First-principles data

We ran B3LYP on Cu12SnSi5O18 [P1] and found that its formation enthalpy is -1.59 eV/atom.
When SrZn15S16 [Pm] is calculated with PBEsol, the formation enthalpy is -0.87 eV/atom.
We ran r²SCAN+U+rVV10 on Cu3O2(O2) [P-1] and found that its formation enthalpy is -0.56 eV/atom.
When Ce6UO12 [R-3] is calculated with r²SCAN, the formation enthalpy is -3.77 eV/atom.